DFT results

When the reaction AsH3 → AsH2* + H* (with the H going to the surface's N, opening one of the surface's Si-N bonds) on amorphous Si₃N₄ with surface densities of 4.3 NH₂ and 4.3 NH per nm² (A = 1.16 nm², P = 10 Pa) is calculated with transition-state theory on HSE06-D3(BJ)//r2SCAN+rVV10 (remark: r2SCAN+rVV10 missed its lab check on sticking probabilities; its edge-sharing tetrahedra may be unusually reactive; one patch of a glass that a learned potential made; the product can fall back, so it assumes a further step that takes 1 s; the slab has a lower form), the log10 of the net rate per site in s⁻¹ at 150 °C, ignoring competing reactions is -10.2, the log10 of the net rate per site in s⁻¹ at 250 °C, ignoring competing reactions is -10.5, the log10 of the net rate per site in s⁻¹ at 350 °C, ignoring competing reactions is -10.7 and the log10 of the net rate per site in s⁻¹ at 450 °C, ignoring competing reactions is -10.7.

When the reaction O-[C4H12NSi]* + Ru(EtCp)2 → O-Ru(EtCp)* + [C4H12NSi]EtCp (Ru(EtCp)2 = bis(ethylcyclopentadienyl)ruthenium) at a full inhibitor layer of bis(dimethylamino)dimethylsilane (bound by SiMe2(NMe2)2 + H* → SiC4H12N* + C2H7N; 2.1 per nm²) on a-SiO₂ (4.1 OH/nm²) (A = 1.45 nm², P = 10 Pa) is calculated with transition-state theory on r2SCAN+rVV10 (remark: not checked against measurements; from a constrained structure, not a true saddle; one patch of a glass that a learned potential made; the final products' energy is unknown; the slab has a lower form; with estimated vibrations), the log10 of the net rate per site in s⁻¹ at 150 °C, ignoring competing reactions is -45.5, the log10 of the net rate per site in s⁻¹ at 250 °C, ignoring competing reactions is -37.5 and the log10 of the net rate per site in s⁻¹ at 350 °C, ignoring competing reactions is -32.0.

We ran transition-state theory on r2SCAN+rVV10 on the reaction C6H4N3* + H* → benzotriazole at a full inhibitor layer of benzotriazole (bound by benzotriazole + OH* → C6H4N3* + H2O; 3.6 per nm²) on amorphous Al2O3 with 7.2 OH per nm² (1.11 nm² cell) (remark: this method missed its lab check on layers' densities and losses; one patch of a glass that a learned potential made; other bonds change too; the loss may only thin the layer; the slab has a lower form) and found that its log10 of the net rate per site in s⁻¹ at 150 °C, ignoring competing reactions is -0.5, its log10 of the net rate per site in s⁻¹ at 250 °C, ignoring competing reactions is 3.0, its log10 of the net rate per site in s⁻¹ at 350 °C, ignoring competing reactions is 5.3 and its log10 of the net rate per site in s⁻¹ at 450 °C, ignoring competing reactions is 7.0.

When the reaction Hf(NMe2)4 → C8H23HfN4* + H* (by C-H scission; Hf(NMe2)4 = tetrakis(dimethylamido)hafnium) at a full inhibitor layer of ethanol (bound by EtOH → C2H5O* + ½ H2; 6.7 per nm²), less one molecule per cell, on clean tungsten (110) surface (A = 1.48 nm², P = 10 Pa) is calculated with transition-state theory on rev-vdW-DF2//r2SCAN+rVV10 (remark: not checked against measurements; assumes that the H is carried off; its electronic state is in doubt; the reference layer relaxed to a lower form; with estimated vibrations), the log10 of the net rate per site in s⁻¹ at 150 °C, ignoring competing reactions is -16.1, the log10 of the net rate per site in s⁻¹ at 250 °C, ignoring competing reactions is -14.4 and the log10 of the net rate per site in s⁻¹ at 350 °C, ignoring competing reactions is -13.1.